First-principles data

r²SCAN run on ordered Zr₀.₅Ti₀.₅O₂ (space group C2/c) finished: volumetric mass density = 5.29 g/cm³, energy above the convex hull of competing phases = -3 meV per atom, E_coh = 7.16 eV/atom; vs experiment: Zr0.5Ti0.5O2 (orthorhombic, Pbcn): density 5.15 g/cm³ (theoretical density from unit cell)
r²SCAN run on MgInSiN3 (space group C2221) finished: volume per atom = 12 A^3/atom
r2SCAN+rVV10 run on AgMg₃Sb₃ (space group P2₁/m) finished: volume per atom = 26 A^3/atom
r2SCAN+rVV10 run on ZrSnS4 (space group P21/m) finished: formation enthalpy = -1.1 eV/atom